Computed values

According to revPBE, a (101̄0)-oriented CrNbGe surface (P6̄2m) (17.4 Å thick film) (remark: doubtful: it includes the strain energy of another functional's geometry) has a surface energy of 2.3 J/m².
According to DFT (LDA), a (1 0 0)-oriented BiY₂O₂ surface (I4/mmm) (3.9 Å thick film) has a surface energy of 1.1 J/m².
At the r2SCAN+rVV10 level, a (1 0 0)-oriented IrLaSi₃ surface (I4mm) (4.3 Å thick film) (remark: doubtful: it includes the strain energy of another functional's geometry) shows a surface energy of 1.6 J/m².
At the DFT (r2SCAN) level, a (112̄0)-oriented Li₂ClI surface (R3̄m) (10.0 Å thick film) (remark: doubtful: it includes the strain energy of another functional's geometry) shows a surface energy of 0.2 J/m².
According to PET-OMat-S (machine-learned potential), a (0 0 1)-oriented C54-TiSi₂ surface (6.4 Å thick film) has a surface energy of 1.7 J/m².
According to DFT (PBE), a (1 1 0)-oriented Sn₄Pb₂Se₃Te₃ surface (P2/m) (7.6 Å thick film) (remark: doubtful: it includes the strain energy of another functional's geometry) has a surface energy of 0.3 J/m².
At the MACE-MPA-0 (machine-learned potential) level, the (100) surface of PdNiSi2 (Pmn21) (10.2 Å film) shows a surface energy of 1.5 J/m².
At the DFT (PBE) level, a (0 0 1)-oriented orthorhombic MgLiN surface (5.0 Å thick film) (remark: doubtful: it includes the strain energy of another functional's geometry) shows a surface energy of 1.7 J/m².
At the DFT (PBE) level, a (112̄0)-oriented HgSiN₂ surface (P3m1) (4.7 Å thick film) (remark: doubtful: the cells may differ in a second way, such as a distortion that only some of them made, so their differences needn't come from the stated change) shows a surface energy of 0.0 J/m².
According to SevenNet-l3i5 (machine-learned potential), a (112̄0)-oriented AgCo surface (P6̄m2) (9.2 Å thick film) has a surface energy of 1.0 J/m².
At the PET-OMat-S (machine-learned potential) level, a (0001)-oriented beta-Si₃N₄ surface (P6₃/m) (4.4 Å thick film) shows a surface energy of 2.8 J/m². Measurements on Si3N4 (phase not stated) find a mean surface energy of 1.8 J/m² (clean powder surface).
At the SevenNet-0 (machine-learned potential) level, a (0001)-oriented Cd₃Sc surface (P6₃/mmc) (9.8 Å thick film) shows a surface energy of 0.7 J/m².
According to MACE-MPA-0+D3(BJ) (machine-learned potential), a (0 1 0)-oriented Be₄Mg₂P₃N surface (Cm) (3.5 Å thick film) has a surface energy of 1.1 J/m².
According to DFT (PBEsol), the (100) surface of HfTiO4 (I-4m2) (3.9 Å film) has a surface energy of 0.7 J/m².
At the SCAN level, a (101̄0)-oriented CdPbS₂ surface (R3̄m) (3.5 Å thick film) (remark: doubtful: it includes the strain energy of another functional's geometry) shows a surface energy of 0.5 J/m².
According to PET-OMat-S (machine-learned potential), a (1 1 0)-oriented chalcopyrite GaAgS₂ surface (I4̄2d) (6.1 Å thick film) has a surface energy of 0.3 J/m².